Calculated properties

the monoclinic SnGe₃ (100) surface (P2/m) (6.8 Å film with H-terminated surfaces) was studied in WC (remark: doubtful: the gap is so narrow that the bands may be crossed or inverted), where its theoretical energy band gap equals 0.14 eV.
Within PBEsol, the tetragonal PdRhLaSbAs (100) surface (P4/nmm) (thickness t = 13.4 Å) is found to have a theoretical energy band gap of 0.00 eV.